| Compound | System | Theory | Remark | Result |
|---|---|---|---|---|
| cleavage of hydrogen from surface-bound CNH, with CN and H both staying adsorbed, on tetragonal MoSi₂(112) terminated by silicon | - | harmonic transition-state theory on rev-vdW-DF2 | this method missed its lab check on barriers | log10 of the rate constant of the forward reaction in s⁻¹ at 200 °C 3.4; log10 of the rate constant of the forward reaction in s⁻¹ at 300 °C 5.4; log10 of the rate constant of the forward reaction in s⁻¹ at 400 °C 6.7; lg(k_rev/s⁻¹) at 300 °C, site-normalised, unit coverages 1.2 |
| decomposition of surface-bound cyclo[C(CH(CH₂)₂)CHCC(CH₃)(O)CHCH] to adsorbed cyclo[C(CH(CH₂)₂)CCHC(CH₃)(O)CCH] and adsorbed H over Ru(101̄5) | - | harmonic transition-state theory on optB88-vdW//rev-vdW-DF2 | the same calculation in rev-vdW-DF2 missed its lab check on barriers | log10 of the rate constant of the forward reaction in s⁻¹ at 200 °C 5.6; log10 of the rate constant of the forward reaction in s⁻¹ at 300 °C 7.0; log10 of the rate constant of the forward reaction in s⁻¹ at 400 °C 7.9; lg(k_rev/s⁻¹) at 300 °C, site-normalised, unit coverages 6.9 |
| hydrogen-transfer step HCOOH* + Me-amd* → HCOO* + HMe-amd* over Ir(111) | HMe-amd: N,N'-dimethylacetamidine, Me-amd: N,N'-dimethylacetamidinate | harmonic transition-state theory on r²SCAN+rVV10//rev-vdW-DF2 | the same calculation in rev-vdW-DF2 missed its lab check on barriers | log10(kf/s⁻¹) at 200 °C, per site at unit coverages 8.4; log10(kf/s⁻¹) at 300 °C, per site at unit coverages 9.1; log10(kf/s⁻¹) at 400 °C, per site at unit coverages 9.5; lg(k_rev/s⁻¹) at 300 °C, site-normalised, unit coverages 6.4 |
| reaction H2* + Cl* → HCl* + H* on Si-terminated ZrSi2(021) (axes c < a < b) | - | harmonic transition-state theory on rev-vdW-DF2 | this method missed its lab check on barriers | log10(kf/s⁻¹) at 200 °C, per site at unit coverages -0.4; log10(kf/s⁻¹) at 300 °C, per site at unit coverages 2.0; log10(kf/s⁻¹) at 400 °C, per site at unit coverages 3.7; lg(k_rev/s⁻¹) at 300 °C, site-normalised, unit coverages 10.2 |
| CH₂CHCH₂(a) → CH₂CCH₂(a) + H(a) on the Mo(111) facet | - | harmonic transition-state theory on r²SCAN+rVV10//rev-vdW-DF2 | the same calculation in rev-vdW-DF2 missed its lab check on barriers | log10 of the rate constant of the forward reaction in s⁻¹ at 200 °C 5.6; log10 of the rate constant of the forward reaction in s⁻¹ at 300 °C 6.9; log10 of the rate constant of the forward reaction in s⁻¹ at 400 °C 7.8; lg(k_rev/s⁻¹) at 300 °C, site-normalised, unit coverages 4.6 |
| loss of one Cl atom from adsorbed AlClI to the surface, forming AlI* and Cl*, on Al-terminated Al₃Ta(110) | - | harmonic transition-state theory on rev-vdW-DF2 | this method missed its lab check on barriers | log10 of the rate constant of the forward reaction in s⁻¹ at 200 °C 7.1; log10 of the rate constant of the forward reaction in s⁻¹ at 300 °C 8.0; log10 of the rate constant of the forward reaction in s⁻¹ at 400 °C 8.7 |
| the reaction Rh(acac)3* + O* → Rh(CH3C(O)CHC(CH2)O)(acac)2* + OH* on Rh(111) | acac: acetylacetonate | harmonic transition-state theory on r²SCAN+rVV10//rev-vdW-DF2 | the same calculation in rev-vdW-DF2 missed its lab check on barriers; the barrier may be too low, as DFT didn't follow the whole path; the slab's lower magnetic state isn't used | log10(kf/s⁻¹) at 200 °C, per site at unit coverages 3.1; log10(kf/s⁻¹) at 300 °C, per site at unit coverages 4.8; log10(kf/s⁻¹) at 400 °C, per site at unit coverages 6.0; lg(k_rev/s⁻¹) at 300 °C, site-normalised, unit coverages -6.0 |
| the reaction Rh(C2H5)Cl2* + H* → RhCl2* + C2H6* on Al/Rh-terminated RhAl(110) | - | harmonic transition-state theory on RPBE//rev-vdW-DF2 | - | log10(kf/s⁻¹) at 200 °C, per site at unit coverages 5.0; log10(kf/s⁻¹) at 300 °C, per site at unit coverages 6.5; log10(kf/s⁻¹) at 400 °C, per site at unit coverages 7.6; lg(k_rev/s⁻¹) at 300 °C, site-normalised, unit coverages 0.6 |
| reaction Me-amd* → CH3NC(CH3)NCH2* + H* on Ru/Si-terminated CsCl-type RuSi(110) | Me-amd: N,N'-dimethylacetamidinate | harmonic transition-state theory on optB88-vdW//rev-vdW-DF2 | the same calculation in rev-vdW-DF2 missed its lab check on barriers | log10 of the rate constant of the forward reaction in s⁻¹ at 200 °C 2.4; log10 of the rate constant of the forward reaction in s⁻¹ at 300 °C 4.3; log10 of the rate constant of the forward reaction in s⁻¹ at 400 °C 5.6; lg(k_rev/s⁻¹) at 300 °C, site-normalised, unit coverages 6.2 |
| I atom transfer from adsorbed SiICH₃ to the Si-terminated C54-TiSi₂(111) surface, leaving SiCH₃* | - | harmonic transition-state theory on optB88-vdW//rev-vdW-DF2 | the same calculation in rev-vdW-DF2 missed its lab check on barriers | log10 of the rate constant of the forward reaction in s⁻¹ at 200 °C 9.6; log10 of the rate constant of the forward reaction in s⁻¹ at 300 °C 10.1; log10 of the rate constant of the forward reaction in s⁻¹ at 400 °C 10.5; lg(k_rev/s⁻¹) at 300 °C, site-normalised, unit coverages 9.3 |
| reaction H₂* + I* → HI* + H* on Al/Sc-terminated Al₃Sc(111) | - | harmonic transition-state theory on r²SCAN+rVV10//rev-vdW-DF2 | the same calculation in rev-vdW-DF2 missed its lab check on barriers; a lower path, on which other bonds change too, may exist | log10(kf/s⁻¹) at 200 °C, per site at unit coverages -3.4; log10(kf/s⁻¹) at 300 °C, per site at unit coverages -0.7; log10(kf/s⁻¹) at 400 °C, per site at unit coverages 1.3; lg(k_rev/s⁻¹) at 300 °C, site-normalised, unit coverages 10.2 |
| the reaction NbCl5* + SiI3* → NbCl4* + SiClI3* on Si-terminated NbSi2(10-12) | - | harmonic transition-state theory on optB88-vdW//rev-vdW-DF2 | the same calculation in rev-vdW-DF2 missed its lab check on barriers; a lower path, on which other bonds change too, may exist; further bonds break past the saddle | log10(kf/s⁻¹) at 200 °C, per site at unit coverages 2.3; log10(kf/s⁻¹) at 300 °C, per site at unit coverages 4.1; log10(kf/s⁻¹) at 400 °C, per site at unit coverages 5.3; lg(k_rev/s⁻¹) at 300 °C, site-normalised, unit coverages 10.1 |